Calculations on the band of the bend of OH bonded to Si (mixed with the bend of OH bonded to Ga; the lower in wavenumber of 2 such; 2 modes per cell) at the reacting site before the step Ga-O-H* + HfCl4 → Ga-O-HfCl3* + HCl (earlier: GaMe3 binds at O-H and loses Me as CH4, then H2O replaces the grafted group's Me with OH, releasing CH4 (twice)) on (101) surface of α-cristobalite SiO2 with 4.9 Q³ silanols/nm² (1.6 nm² cell) with r2SCAN+rVV10 (remark: such values missed their lab check in r2SCAN+rVV10) yield a harmonic wavenumber (intensity-weighted mean) of 864 cm-1. With GGA-PBEsol, we obtain for the band of the antisymmetric C-H stretch of CH3 bonded to Si (2 modes per cell) at the reacting site after the step SiMe3(NMe2) → SiMe3* + NMe2* on bare W(110) (1.1 nm² cell) (remark: such values missed their lab check in r2SCAN+rVV10; the product may have lower forms) a harmonic wavenumber (intensity-weighted mean) of 3026 cm-1. With rev-vdW-DF2, we obtain for the band of the symmetric N-C stretch of CH3 bonded to N (mixed with the rock of CH3 bonded to N; one mode per cell) at the reacting site after the step Si-H* + Mo(NtBu)2(NMe2)2 → Si-Mo(NtBu)2(NMe2)* + HNMe2 on Si(100)-(2×1), with one H on each dimer atom (1.2 nm² cell) (remark: the product may have lower forms) a harmonic wavenumber of 953 cm-1. With GGA-PBEsol, we obtain for the band of the symmetric Si-Cl stretch of Cl bonded to Si (one mode per cell) at the reacting site after the step SiH2Cl2(g) → SiHCl2* + H* (at the two atoms of one dimer (bare Ge and bare Ge)) on germanium (001) (clean, 2x1 reconstruction) (2.6 nm² cell) (remark: the product may have lower forms) a harmonic wavenumber of 506 cm-1. With GGA-PBEsol, we obtain for the band of the bend of OH bonded to two Hf (the 4th highest in wavenumber of 4 such; one mode per cell) at the reacting site before the step O-H* + HfCl4 → O-HfCl3* + HCl on amorphous HfO2 with 6.7 OH per nm² (1.2 nm² cell) (remark: such values missed their lab check in r2SCAN+rVV10; one small patch, and a learned potential made the glass; less sure, as it couples to atoms that were held) a harmonic wavenumber of 450 cm-1. With GGA-PBEsol, we obtain for the band of the O-H stretch of hydrogen-bonded OH bonded to Ga and In (one mode per cell) at the reacting site after the step O-MoO2Cl* + H2O → O-MoO2(OH)* + HCl (earlier: MoO2Cl2 binds at O-H and loses Cl as HCl) on InGaZnO4 (amorphous, surface OH: 6.9 nm⁻²) (1.2 nm² cell) (remark: such values missed their lab check in r2SCAN+rVV10; one small patch, and a learned potential made the glass; the product may have lower forms) a harmonic wavenumber of 3404 cm-1. With r2SCAN meta-GGA, we obtain for a vacant gallium site next to silicon incorporated on the gallium sublattice in GaN (gallium nitride) (charge -1, C1 symmetry, further mode above the host's phonon bands: the 2nd highest of 2 calculated, largest on an N with 3 Ga as neighbours) (remark: the defect has a further local mode, which wasn't calculated) a harmonic wavenumber of 774 cm-1. Calculations on the band of the wag of CH2 bonded to C and Ru (the higher in wavenumber of 2 such; one mode per cell) at the reacting site after the step Ru(dmbd)(CO)3 → Ru(dmbd)(CO)2* + CO* (dmbd = 2,3-dimethylbutadiene) on bare Mo(110) (1.1 nm² cell) with r2SCAN+rVV10 (remark: such values missed their lab check in r2SCAN+rVV10; the product may have lower forms) yield a harmonic wavenumber of 933 cm-1 and a harmonic wavenumber with D in place of H of 725 cm-1. With rev-vdW-DF2, we obtain for the band of the rock of CH2 bonded to C and two Rh (one mode per cell) at the reacting site before the step Et* + H* → C2H6 (earlier: C2H6 dissociates at a bond to H) on pristine Rh(111) slab (1.0 nm² cell) (remark: such values missed their lab check in r2SCAN+rVV10) a harmonic wavenumber of 551 cm-1. Calculations on the band of the symmetric Si-C stretch of CH3 bonded to Si (one mode per cell) at the reacting site before the step O-H* + O-SiMe2(NMe2)* → (O)2SiMe2* + HNMe2 (earlier: SiMe2(NMe2)2 binds at O-H and loses NMe2 as HNMe2) on hydroxylated (0001) surface of α-Al2O3 at a bridging OH coverage of 15.3 nm⁻² (1.4 nm² cell) with rev-vdW-DF2 (remark: such values missed their lab check in r2SCAN+rVV10) yield a harmonic wavenumber of 663 cm-1. With GGA-PBEsol, we obtain for the band of the bend of CH bonded to two C (the 3rd highest in wavenumber of 3 such; one mode per cell) at the reacting site after the step aniline → NHPh* + H* (aniline dissociates at a bond to H) on bare Co(0001) (0.8 nm² cell) (remark: such values missed their lab check in r2SCAN+rVV10; the product may have lower forms) a harmonic wavenumber of 801 cm-1. With rev-vdW-DF2, we obtain for the band of the Hf-Cl stretch of Cl bonded to Hf (2 modes per cell) at the reacting site after the step HfCl4 → HfCl3* + Cl* on pristine Pt(111) slab (1.1 nm² cell) (remark: such values missed their lab check in r2SCAN+rVV10; the product may have lower forms) a harmonic wavenumber (intensity-weighted mean) of 351 cm-1.